Calculated properties

Task: estimate the r²SCAN result for the rubidium lead selenide Rb2Pb2Se3 [C2/c].
Answer: r2SCAN-calculated ε_inf 7.23

Q: What does r²SCAN give for BiAl7Si16O42(O2)3 [P1]?
A: The r2SCAN-calculated ε_inf is 2.54.

Task: estimate the r²SCAN result for monoclinic tricadmium tellurate.
Answer: r2SCAN-calculated ε_inf 4.49

Q: What does r²SCAN give for TlAs3O8 [P-3]?
A: The r2SCAN-calculated ε_inf is 3.40.

Q: What does r²SCAN give for the copper indium tin sulfide CuInSnS4 [P4_322]?
A: The r2SCAN-calculated ε_inf is 8.56.

Task: estimate the r²SCAN result for the hafnium zirconium selenide HfZr2Se6 [P-3m1].
Answer: r2SCAN-calculated ε_inf 10.25

Q: What does r²SCAN give for the magnesium titanium oxide Mg6TiO8 [Fm-3m]?
A: The r2SCAN-calculated ε_inf is 3.31.

Q: What does r²SCAN give for SiAs4S8 [F-43m]?
A: The r2SCAN-calculated ε_inf is 10.16.

Q: What does r²SCAN give for Cd5SeS4 [R3m]?
A: The r2SCAN-calculated ε_inf is 5.70.

Task: estimate the r²SCAN result for HgZn2Te3 [Cc].
Answer: r2SCAN-calculated ε_inf 9.32

Experimentally, Cu2ZnGeS4 (phase not stated) has an electronic permittivity of 6.3 (Sellmeier extrapolation to infinite wavelength, spectroscopic ellipsometry).
Task: estimate the r²SCAN result for stannite Cu2ZnGeS4 [I-42m].
Answer: r2SCAN-calculated ε_inf 7.80

Q: What does r²SCAN give for the strontium calcium oxide SrCa2O3 [P-3m1]?
A: The r2SCAN-calculated ε_inf is 3.54.

Task: estimate the r²SCAN result for the gallium aluminum nitride Ga2AlN3 [Cmc2_1].
Answer: r2SCAN-calculated ε_inf 4.95

Q: What does r²SCAN give for the zinc indium telluride Zn3In2Te6 [R3]?
A: The r2SCAN-calculated ε_inf is 8.37.

Task: estimate the r²SCAN result for Cs2Cd2Te2S [C2/m].
Answer: r2SCAN-calculated ε_inf 5.15

Q: What does r²SCAN give for orthorhombic cadmium metastannate?
A: The r2SCAN-calculated ε_inf is 4.59.

Task: estimate the r²SCAN result for TlAlSiO4 [P2_1/c].
Answer: r2SCAN-calculated ε_inf 3.19

Task: estimate the r²SCAN result for BeGeP2 [I-42d].
Answer: r2SCAN-calculated ε_inf 9.56

Task: estimate the r²SCAN result for KNaTe [Pnma].
Answer: r2SCAN-calculated ε_inf 4.00

Task: estimate the r²SCAN result for palmierite-type Ba3Nb2O8 [R-3m].
Answer: r2SCAN-calculated ε_inf 3.56

Q: What does r²SCAN give for the yttrium indium sulfide YIn3S6 [P2_1/m]?
A: The r2SCAN-calculated ε_inf is 7.60.

Task: estimate the r²SCAN result for In3AsP2 [Cc].
Answer: r2SCAN-calculated ε_inf 10.49

Q: What does r²SCAN give for the lead uranium oxide Pb2UO5 [C2/c]?
A: The r2SCAN-calculated ε_inf is 5.70.

Q: What does r²SCAN give for Zn2TeS [I-42d]?
A: The r2SCAN-calculated ε_inf is 6.77.